Computed values

According to HSE06 with spin-orbit coupling, Mg3 Se1 Te2 (#9) has an Eg,dir − Eg (HSE06+SOC) of 0.00 eV and a HSE06 band gap reduction due to spin-orbit coupling of 0.22 eV. At the DFT-r2SCAN level, K1 Pt2 Sn1 (#194) shows a V/N of 27.0 A^3/atom. At the DFT-r2SCAN level, CsRbAg2PdTe3 (P21/m) shows a V/N of 32.1 A^3/atom. At the r²SCAN+rVV10 level, Na1 Se2 Si1 (#2) shows a bulk modulus B of 20 GPa. At the DFT-HSE06 level, Cs1 P1 S4 (#20) shows a computed electronic band gap of 3.52 eV. In the lab, PdO2 (rutile, P42/mnm) shows a density of 7.44 g/cm³ (powder, pycnometric). According to DFT-r2SCAN, PdO2 (Pbcn) has a density ρ of 7.33 g cm⁻³ and an E_coh of 3.69 eV/atom. According to DFT-r2SCAN, NiRh2 (Immm) has a maximum local magnetic moment of 0.82 Bohr magnetons, a spontaneous magnetization of 0.51 T, a magnitude of the spin polarisation P at the Fermi energy of 21 % and a FM stabilisation energy against the most favourable competing order of 6 meV per magnetic atom. According to DFT-PBEsol, Hf1 N6 Re3 (#193) has a bulk modulus B of 241 GPa. At the r²SCAN+rVV10 level, Ba1 Ge1 Ni1 O1 (#129) shows a bulk modulus B of 98 GPa. At the DFT-r2SCAN level, the (111) surface plane of Re1 W3 Zr2 (#51) shows a work function φ of 3.89 eV. According to DFT-r2SCAN, Ta3NbSn (P4/nmm) has a net spin moment of 0.00 Bohr magnetons per atom. According to r²SCAN0, BaPd7ClF15 (Pm) (remark: the magnetic order is undecided) has a maximum local magnetic moment of 1.51 Bohr magnetons, a spontaneous magnetization of 0.06 T and a FM stabilisation energy against the most favourable competing order of -48 meV per magnetic atom. At the DFT-r2SCAN level, F1 Ga1 O3 Zn2 (#76) shows a ΔEf of -1.99 eV/atom. At the DFT-r2SCAN level, titanite-type CaSi2O5 (C2/c) shows a shear modulus μ of 77 GPa and an elastic modulus (E) of 202 GPa. According to DFT-HSE06, Ag1 Al1 Cu1 In2 Li1 Mg4 S10 (#4) has a computed electronic band gap of 2.53 eV. According to DFT-r2SCAN, Be6 H12 Hg1 (#148) has a V/N of 9.9 A^3/atom. According to RPBE, the (001) surface plane of Cu11 Ga4 Zn1 (#35) (remark: on the CuGa side of (001), next to Cu) has an Ea(H2(g) dissociative adsorption, RPBE) of 0.93 eV, a transition-state energy ETS for dissociative adsorption of H2 with the RPBE functional of 0.93 eV and a dissociative chemisorption energy of H2 with fragments on neighbouring sites at the RPBE level of 0.53 eV. According to DFT-r2SCAN, N1 Si2 Th1 V2 (#123) has a density ρ of 7.52 g cm⁻³, a decomposition energy ΔEd (compound minus competing phases) of 12 meV/atom, an E_coh of 5.87 eV/atom and a total density of states (TDOS) at EF of 0.48 per eV per atom. According to r²SCAN+rVV10, Bi3In4Te7 (R-3m) has a computed electronic band gap of 0.00 eV. According to G0W0@r²SCAN, Al1 B6 Ba6 Bi1 O18 (#148) has a computed G₀W₀ quasiparticle band gap of 6.37 eV. According to r²SCAN+U+rVV10, Cu2 O12 Si4 Ti1 (#12) has a bulk modulus B of 60 GPa. According to DFT-r2SCAN, Al1 Cu9 (#57) has a shear modulus μ of 52 GPa and an elastic modulus (E) of 141 GPa. At the DFT-HSE06 level, O31 Si16 (#149) shows a computed electronic band gap of 6.56 eV. At the DFT-r2SCAN level, Ba1 La1 Pd2 (#38) shows a net spin moment of 0.00 Bohr magnetons per atom.